crystal, system, functional, remark, "formation energy of the O-rich interface from the stoichiometric one, referenced to O2 at 0 K without correction [eV per O added]"
polar Pca2_1 HfO2(111) slab between the (0001) faces of two ruthenium electrodes shorted together, "6 cation planes thick, hcp Ru strained to fit the film, abrupt single-domain model, polarization counted from cubic fluorite, with 1/2 O added for each outermost cation at its top interface, polarized toward the top interface", RPBE on r2SCAN+rVV10 geometries, not checked against measurements; includes any change in the interface's reconstruction, -2.63
polar Pca2_1 HfO2(001) slab between the (110) faces of two tungsten electrodes shorted together, "8 cation planes thick, bcc W strained to fit the film, abrupt single-domain model, polarization counted from cubic fluorite, with 1 O added for each outermost cation at its top interface, polarized away from the top interface", r2SCAN+rVV10, not checked against measurements; includes any change in the interface's reconstruction, -4.17